Simulation summary

compound  space group  system  theory  remark  quadrupole coupling constant CQ(²⁷Al) [MHz]  integrated spin magnetization in the atom's Voronoi volume [electrons]
aluminum nitride  -  pair made of a Ti substitutional on Al and a Zr substitutional on Al, charge -1, spin 1/2, about Cs symmetry, nucleus: Al with 4 N at 1.80 to 1.91 Å, 3.19 Å from the atom with the most spin, mean of 2 alike  DD-PBE0 on HSE06 geometries  the ground state is unsure  -4.80  0.008
α-Al2O3  R-3c  interstitial Ta, charge +1, spin 1, about S6 symmetry, nucleus: Al with 6 O at 1.85 to 1.98 Å, 5.15 Å from the atom with the most spin, mean of 6 alike  r2SCAN on HSE06 geometries  -  2.26  0.000
HfZrO4  Pc  Al on Zr's site next to Sc on Hf's site, polar orthorhombic phase, Hf and Zr in alternate (001) planes, charge -1, spin 1/2, about C1 symmetry, nucleus: Al with 6 O at 1.92 to 2.00 Å, part of the defect, 1.94 Å from the atom with the most spin  r2SCAN on HSE06 geometries  this charge is never the stable one  2.88  -0.009